Computed values

compound	symmetry	system	theory	isomer shift at Ru nuclei with respect to a metallic Ru absorber [mm/s]	Ru quadrupole interaction eQV_zz [mm/s]	electric field gradient Vzz at Ru [×10²¹ V/m²]	EFG asymmetry (Ru)
Ti3VRu2	P4/mmm, #123	99Ru Mössbauer spectroscopy	r²SCAN	0.04	-0.18	-2.29	0.00